With DD-PBE0, we obtain for low-density amorphous InGaZnO4 (mass density 5.24 g/cm³) containing an H_i defect (168-atom supercell, sample 2) (remark: a learned potential made the glass; the activation energy is too high, to judge by measurements) a percolation threshold energy for long-range hopping above the most stable site, charge state +1 of 1.14 eV. With r2SCAN+rVV10, we obtain for one Na atom on free-standing pristine monolayer 1T-TiS2 (where it lands) (remark: this method missed its lab check) a d⊥ from the sheet mid-plane of 3.30 Å. Calculations on the reaction MoF6 → MoF5* + F* on bare TiN(100) (1.16 nm² cell, gas at 10 Pa) with transition-state theory on rev-vdW-DF2//r2SCAN+rVV10 (remark: this method missed its lab check on sticking probabilities; a structure isn't fully relaxed; the path was followed in a higher electronic state) yield a log10(r_net / s⁻¹) per site at 150 °C, competing reactions neglected of 4.2, a log10(r_net / s⁻¹) per site at 250 °C, competing reactions neglected of 4.2, a log10(r_net / s⁻¹) per site at 350 °C, competing reactions neglected of 4.2 and a log10(r_net / s⁻¹) per site at 450 °C, competing reactions neglected of 4.1. Calculations on the gas-phase reaction Sn(OMe)4 + NH3 → Sn(NH2)(OMe)3 + MeOH with transition-state theory on ωB97M-V//PBE0-D3(BJ) (remark: not checked against measurements; the saddle lies below the separated products; the reactants first form a complex; the barrier from the reactants' complex may be much higher) yield a log10(k_obs/s⁻¹) under pseudo-first-order conditions, 100 Pa co-reactant, 200 °C of 1.6, a log10(k_obs/s⁻¹) under pseudo-first-order conditions, 100 Pa co-reactant, 300 °C of 1.7 and a log10(k_obs/s⁻¹) under pseudo-first-order conditions, 100 Pa co-reactant, 400 °C of 1.9. With DD-PBE0 on HSE06 geometries, we obtain for a pair made of a C substitutional on O and a C substitutional on O in alpha-quartz O2Si (charge +1, spin 1/2, about C1 symmetry, nucleus: Si with 3 O at 1.59 to 1.60 Å and 1 C at 1.88 Å, 3.08 Å from the atom with the most spin) (remark: this charge is never the stable one; the isotropic part lacks core polarization) a Si-29 contact hyperfine constant of -88.7 MHz and an axial spin-dipolar term b of the ²⁹Si A-tensor (A∥ = a_iso + 2b) of -8.16 MHz. With RPBE on rescaled PBEsol geometries, we obtain for the (210) face of Si2W (C11b structure, unreconstructed, vicinal to (110)) (remark: not checked against measurements) a work function Φ of 4.52 eV. Calculations on the gas-phase dissociation BiPh3⁺ → BiPh2 + Ph⁺ with ωB97M-V//ωB97X-D3(BJ) (remark: not checked against measurements) yield an energy change on dissociation at 0 K of 3.12 eV. Calculations on the reaction Ru(EtCp)(dmpd)* → Ru(CH3C(CH)CHC(CH2)CH3)(EtCp)* + H* on Ru(0001) precovered with 0.6 dmpd per nm² (1.59 nm² cell, dmpd: 2,4-dimethylpentadienyl) with harmonic transition-state theory on optB88-vdW//rev-vdW-DF2 (remark: the same calculation in rev-vdW-DF2 missed its lab check on clean surfaces' barriers; any barrier to entering the layer is left out; may be too fast, as any rise to the separated fragments isn't counted) yield a log10(reaction probability per collision from the gas) at 300 °C, site blocking by the layer ignored of 0.0. With CCSD(T)//PBE0-D3(BJ), we obtain for the gas-phase reaction SnH3Et → SnH4 + C2H4 (remark: not checked against measurements) an enthalpy of activation, ΔH‡, at T = 298 K for one step of 354.5 kJ mol⁻¹. With r2SCAN+rVV10, we obtain for V/N co-substituted anatase TiO2 with 2 V on the Ti sublattice and 2 N on the O sublattice per 8 f.u. (lowest in energy of the arrangements tried, cell shape and volume relaxed, space group P21, parent anatase cell axes with a ≤ b) (remark: not checked against measurements; includes local shifts around the defects) a mean polar off-centring of titanium along the a axis of 0.022 Å, an average polar displacement of Ti along b of 0.022 Å and a polar displacement parallel to c averaged over titanium sites of 0.000 Å. Calculations on near-interfacial H_i defect in an a-HfO2/a-SiO2 stack (within amorphous HfO2, 4.0 Å off interface 2, attached to 1 O in charge state q = +1, to 3 Hf in charge state q = -1, electron chemical potential at the VBM of a-HfO2, H2 molecules as reference) with r2SCAN (remark: one site in one model; not checked against measurements) yield a formation energy for a defect charge of +1 of -2.49 eV. Calculations on interstitial N in monoclinic HfO2 in P21/c (net spin 0 μB at charge +1 and 1 μB at charge 0, in a metastable form at charge 0) with r2SCAN (remark: one vibration describes it poorly; from an extrapolated curve; such values missed their lab check) yield a Huang–Rhys S of the final charge state 0 after a vertical transition at the geometry of charge state +1 of 110.